When cobalt substituting for tin in cassiterite (tin(IV) oxide) (charge-neutral, 1 unpaired spin) is calculated with DFT-r2SCAN, the smallest eigenvalue of the on-site force-constant matrix of Co is 19.9 eV/Å², the Co self-force constant in the principal direction of intermediate stiffness is 22.9 eV/Å² and the largest eigenvalue of the on-site force-constant matrix of Co is 30.7 eV/Å².